According to r2SCAN, V_Sb^× (next to 2 Fe and 8 Zr) in Zr10FeSb5 (space group C2) (32-atom cell, from the pure elements) has a formation energy of 4.37 eV.